DFT results

[r²SCAN-D4/SMD//B3LYP-D4] SiH(SiH3)2-H + HF (Si-H cleavage in water, Si cluster model), etchant 1 mol dm⁻³, 1 additional explicit solvent water, direct route with no adduct (remark: this method missed its lab check): Gibbs energy of the reactant complex relative to the separated reactants (25 °C) = 27.3 kJ/mol, Gibbs energy of the transition state relative to the separated reactants (Si-F forms, Si-H breaks and H transfer, 25 °C) = 132.8 kJ/mol, Gibbs energy of the product complex relative to the separated reactants (25 °C) = -32.9 kJ/mol
[ωB97M-V/C-PCM//B3LYP-D4] the aqueous cleavage of the Si-H bond of SiH(CH3)2-H (a cluster model of hydrogen-rich SiC or SiCO) by OH⁻, 3 further explicit waters, etchant at 1 mol/L, associative path (remark: this method missed its lab check): Gibbs energy of the reactant complex relative to the separated reactants (25 °C) = 37.4 kJ/mol, Gibbs energy of the first transition state relative to the separated reactants (Si-O forms, 25 °C) = 65.9 kJ/mol, Gibbs energy of the first intermediate relative to the separated reactants (adduct, 25 °C) = 58.4 kJ/mol, Gibbs energy of the second transition state relative to the separated reactants (Si-H breaks, 25 °C) = 76.6 kJ/mol, Gibbs energy of the second intermediate relative to the separated reactants (with the bond broken and a new group on the center, 25 °C) = 30.0 kJ/mol, Gibbs energy of the product complex relative to the separated reactants (25 °C) = -68.3 kJ/mol
[PBE0-D3(BJ)/SMD//B3LYP-D4] aqueous cleavage of the Si-O bond of SiF3-OAl(OH)3⁻ (a cluster model of a silicate of Al) by F⁻, associative attack at 1 molar etchant, with 3 more water molecules included explicitly (remark: this method missed its lab check; continuum solvation is poor at so high a charge; includes the metal's uptake of water; the metal may hold too few waters; forms with a further bridge, which can be much lower, were left out): Gibbs energy of the reactant complex relative to the separated reactants (25 °C) = 36.0 kJ/mol, Gibbs energy of the first intermediate relative to the separated reactants (adduct, 25 °C) = 5.8 kJ/mol, Gibbs energy of the second transition state relative to the separated reactants (Si-O forms, 25 °C) = 42.7 kJ/mol, Gibbs energy of the second intermediate relative to the separated reactants (adduct, 25 °C) = 34.5 kJ/mol, Gibbs energy of the third transition state relative to the separated reactants (2 H transfers, 25 °C) = 51.1 kJ/mol, Gibbs energy of the third intermediate relative to the separated reactants (adduct, 25 °C) = 20.6 kJ/mol
[PBE0-D3(BJ)/SMD//B3LYP-D4] the aqueous cleavage of the Zr-N bond of ZrF3-NH2 (a cluster model of the oxidised surface of a nitride of Zr) by HF with H3O⁺, 3 further explicit waters, etchant at 1 mol/L, its parts already together, a path on which the metal first binds the new group (remark: this method missed its lab check; includes the metal's uptake of water; the metal may hold too few waters): Gibbs energy of the reactant complex relative to the separated reactants (25 °C) = -137.0 kJ/mol, Gibbs energy of the first transition state relative to the separated reactants (Zr-F forms and H transfer, 25 °C) = -115.0 kJ/mol, Gibbs energy of the intermediate relative to the separated reactants (with the bond whole and a new group other than water on the metal, 25 °C) = -158.7 kJ/mol, Gibbs energy of the second transition state relative to the separated reactants (Zr-N breaks and H transfer, 25 °C) = -101.2 kJ/mol, Gibbs energy of the product complex relative to the separated reactants (25 °C) = -204.6 kJ/mol